PBE+U run on PrPd2Sb2 [No. 139], at the lattice parameters of PrNi2Sb2 finished: net magnetic moment = 0.49 μB/atom